* otherwise H-covered Si(001) with a (2×1) reconstruction, reaction Si2H5* → SiH* + SiH4(g) (elimination from an adsorbed fragment; the group's SiH3 leaves with one of its own H atoms) at the two atoms of one dimer (Si-Si2H5 and Si-H), periodic surface cell, 2.36 nm²: ωB97M-V//r2SCAN+rVV10 (remark: not checked against measurements) activation barrier 1.74 eV, reverse barrier (from the adsorbed products) 0.05 eV, overall barrier (largest rise from any state to a later one, desorption included) 2.01 eV
* a-SiO$_{2}$ with a surface fluorine concentration of 4.1 at./nm², etch step (*O)2SiF2 + CF4(g) → (*O)SiF3 + *OCF3 (CF4 breaking the Si-O back bond), 1.45 nm² slab cell, reaction at the Si with starting bonds of 1.56 and 1.58 Å to F and 1.60 and 1.61 Å to O, of which the 1.61 Å one is cleaved: HSE06-D3(BJ)//r2SCAN+rVV10 with a CCSD(T) cluster correction (remark: r2SCAN+rVV10 missed its lab check on barriers; one patch of a glass that a learned potential made; one site of one small amorphous model; the surface is metastable, as it has a lower form) activation barrier (from the adsorbed state) 3.56 eV, transition-state energy (relative to the separated reactants) 3.34 eV, reverse barrier 3.21 eV, overall barrier (largest rise from any state to a later one) 3.56 eV